Computed values

Calculations on the gas-phase dissociative ionization e⁻ + SeMe(CF3) → Se(CF3)⁺ + CH3 + 2 e⁻ with r2SCAN-D4//ωB97X-D3(BJ) (remark: not checked against measurements) yield a thermodynamic threshold (T = 0 K) of 12.52 eV.

With B2GP-PLYP-D3(BJ)//ωB97X-D3(BJ), we obtain for the ionizing electron–ZrCl3(OAc) collision in the gas phase that yields the ZrCl3 cation, a neutral OAc fragment and 2 free electrons (remark: not checked against measurements) a thermodynamic threshold (T = 0 K) of 13.20 eV.

Calculations on the gas-phase dissociative ionization e⁻ + AlH(NH2) → Al(NH2)⁺ + H + 2 e⁻ with CCSD(T)//ωB97X-D3(BJ) (remark: not checked against measurements) yield a thermodynamic threshold (T = 0 K) of 10.22 eV.

With B2GP-PLYP-D3(BJ)//ωB97X-D3(BJ), we obtain for the gas-phase dissociative electron attachment e⁻ + Ir(Me-amd)(CO)2 → Ir(CO)2 + Me-amd⁻ (Me-amd: N,N'-dimethylacetamidinato) (remark: not checked against measurements) a thermodynamic threshold (T = 0 K) of 2.90 eV.

With ωB97M-V//ωB97X-D3(BJ), we obtain for the gas-phase dissociative ionization e⁻ + PhNMe2 → C7H8N⁺ (SMILES C[N]c1ccccc1) + CH3 + 2 e⁻ (parent molecule: N,N-dimethylaniline) a thermodynamic threshold (T = 0 K) of 10.59 eV.

With PBE0-D3(BJ)//ωB97X-D3(BJ), we obtain for the gas-phase dissociative ionization e⁻ + SiCpF2 → SiCpF⁺ + F + 2 e⁻ (remark: not checked against measurements) a thermodynamic threshold (T = 0 K) of 12.34 eV.

With CCSD(T)//ωB97X-D3(BJ), we obtain for the gas-phase dissociative ionization e⁻ + GaMe2(OSiH3) → GaMe(OSiH3)⁺ + CH3 + 2 e⁻ (remark: not checked against measurements) a thermodynamic threshold (T = 0 K) of 9.88 eV.

With ωB97M-V//ωB97X-D3(BJ), we obtain for the gas-phase dissociative ionization e⁻ + HfCl3(Me-amd) → HfCl3⁺ + Me-amd + 2 e⁻ (Me-amd: N,N'-dimethylacetamidinato) (remark: not checked against measurements) a thermodynamic threshold (T = 0 K) of 12.98 eV.

Calculations on the gas-phase ion-pair formation e⁻ + ZnH(iPr) → ZnH⁻ + iPr⁺ + e⁻ with r2SCAN-D4//ωB97X-D3(BJ) (remark: not checked against measurements) yield a thermodynamic threshold (T = 0 K) of 9.07 eV.

With r2SCAN-D4//ωB97X-D3(BJ), we obtain for the gas-phase dissociative ionization e⁻ + CH3C≡CH → CH2C≡CH⁺ + H + 2 e⁻ (parent molecule: propyne) a thermodynamic threshold (T = 0 K) of 12.40 eV.

Calculations on the gas-phase dissociative electron attachment e⁻ + AlMeI2 → AlI2⁻ + CH3 with CCSD(T)//ωB97X-D3(BJ) (remark: not checked against measurements) yield a thermodynamic threshold (T = 0 K) of 0.76 eV.

With ωB97M-V//ωB97X-D3(BJ), we obtain for the gas-phase dissociative electron attachment e⁻ + AlCl2(dmp) → AlCl(dmp)⁻ + Cl (dmp: 3-dimethylaminopropyl) (remark: not checked against measurements) a thermodynamic threshold (T = 0 K) of 4.68 eV.

Calculations on the gas-phase dissociative ionization e⁻ + Zr(MeCp)2(OMe) → Zr(MeCp)2⁺ + OCH3 + 2 e⁻ with B2GP-PLYP-D3(BJ)//ωB97X-D3(BJ) (remark: not checked against measurements) yield a thermodynamic threshold (T = 0 K) of 9.93 eV.

With PBE0-D3(BJ)//ωB97X-D3(BJ), we obtain for electron-impact ion-pair formation from gas-phase FeCl2(CO)3 producing FeCl2(CO)2⁻ and CO⁺ (remark: not checked against measurements; a ground state's spin is unsure) a thermodynamic threshold (T = 0 K) of 11.55 eV.

Calculations on the gas-phase dissociative electron attachment e⁻ + Si(vinyl)F3 → SiF3⁻ + C2H3 with r2SCAN-D4//ωB97X-D3(BJ) (remark: not checked against measurements) yield a thermodynamic threshold (T = 0 K) of 2.13 eV.

With B2GP-PLYP-D3(BJ)//ωB97X-D3(BJ), we obtain for the gas-phase dissociative electron attachment e⁻ + SnCl3(NHMe) → SnCl2(NHMe) + Cl⁻ (remark: not checked against measurements) a thermodynamic threshold (T = 0 K) of -0.04 eV.

With B2GP-PLYP-D3(BJ)//ωB97X-D3(BJ), we obtain for the ionizing electron–BCl(OH)2 collision in the gas phase that yields the BCl(OH) cation, a neutral OH fragment and 2 free electrons (remark: not checked against measurements) a thermodynamic threshold (T = 0 K) of 13.25 eV.

Calculations on the gas-phase dissociative ionization e⁻ + Si(O)MeCl → Si(O)Me⁺ + Cl + 2 e⁻ with PBE0-D3(BJ)//ωB97X-D3(BJ) (remark: not checked against measurements) yield a thermodynamic threshold (T = 0 K) of 12.76 eV.

Calculations on the gas-phase dissociative electron attachment e⁻ + In(EtCp)Me2 → InMe2 + EtCp⁻ with ωB97M-V//ωB97X-D3(BJ) (remark: not checked against measurements) yield a thermodynamic threshold (T = 0 K) of 0.88 eV.

Calculations on the gas-phase ion-pair formation e⁻ + Si(O)MeF → Si(O)Me⁺ + F⁻ + e⁻ with PBE0-D3(BJ)//ωB97X-D3(BJ) (remark: not checked against measurements) yield a thermodynamic threshold (T = 0 K) of 11.24 eV.

With ωB97M-V//ωB97X-D3(BJ), we obtain for the gas-phase ion-pair formation e⁻ + AlMe2(OH) → AlMe(OH)⁺ + CH3⁻ + e⁻ (remark: not checked against measurements) a thermodynamic threshold (T = 0 K) of 10.02 eV.

Calculations on the gas-phase dissociative electron attachment e⁻ + Si(OH)(OEt)3 → Si(OH)(OEt)2⁻ + OEt with B2GP-PLYP-D3(BJ)//ωB97X-D3(BJ) (remark: not checked against measurements; a structure keeps a stray imaginary mode) yield a thermodynamic threshold (T = 0 K) of 3.98 eV.

Calculations on the gas-phase dissociative electron attachment e⁻ + Nb(NMe2)5 → Nb(NMe2)4 + NMe2⁻ with PBE0-D3(BJ)//ωB97X-D3(BJ) (remark: not checked against measurements) yield a thermodynamic threshold (T = 0 K) of 1.58 eV.

With r2SCAN-D4//ωB97X-D3(BJ), we obtain for the gas-phase dissociative electron attachment e⁻ + SiEtF3 → SiF3 + C2H5⁻ (remark: not checked against measurements) a thermodynamic threshold (T = 0 K) of 4.27 eV.

With PBE0-D3(BJ)//ωB97X-D3(BJ), we obtain for the gas-phase dissociative ionization e⁻ + TiCl2I → TiClI + Cl⁺ + 2 e⁻ (remark: not checked against measurements) a thermodynamic threshold (T = 0 K) of 17.38 eV.

Calculations on e + Si(O)H(OH) → H + SiO(OH)+ + 2e (dissociative ionization, gas phase) with PBE0-D3(BJ)//ωB97X-D3(BJ) (remark: not checked against measurements) yield a thermodynamic threshold (T = 0 K) of 12.84 eV.

Calculations on the gas-phase dissociative ionization e⁻ + SnBr4 → SnBr3⁺ + Br + 2 e⁻ with ωB97M-V//ωB97X-D3(BJ) (remark: not checked against measurements) yield a thermodynamic threshold (T = 0 K) of 11.14 eV.

With CCSD(T)//ωB97X-D3(BJ), we obtain for the gas-phase dissociative electron attachment e⁻ + MeNHNH2 → NHMe⁻ + NH2 (parent molecule: methylhydrazine) (remark: not checked against measurements) a thermodynamic threshold (T = 0 K) of 2.22 eV.

With r2SCAN-D4//ωB97X-D3(BJ), we obtain for the gas-phase dissociative electron attachment e⁻ + AlF3(thf) → AlF2(thf)⁻ (as loosely held pieces) + F (thf: tetrahydrofuran) (remark: not checked against measurements) a thermodynamic threshold (T = 0 K) of 6.04 eV.

With PBE0-D3(BJ)//ωB97X-D3(BJ), we obtain for the gas-phase dissociative ionization e⁻ + AlH(iPr) → AlH + iPr⁺ + 2 e⁻ (remark: not checked against measurements) a thermodynamic threshold (T = 0 K) of 8.95 eV.

With B2GP-PLYP-D3(BJ)//ωB97X-D3(BJ), we obtain for the gas-phase dissociative electron attachment e⁻ + SnMe(OMe) → Sn(OMe) + CH3⁻ (remark: not checked against measurements) a thermodynamic threshold (T = 0 K) of 2.48 eV.

With B2GP-PLYP-D3(BJ)//ωB97X-D3(BJ), we obtain for the gas-phase ion-pair formation e⁻ + SnCl4(NHMe2) → SnCl3(NHMe2)⁺ + Cl⁻ + e⁻ (remark: not checked against measurements) a thermodynamic threshold (T = 0 K) of 6.48 eV.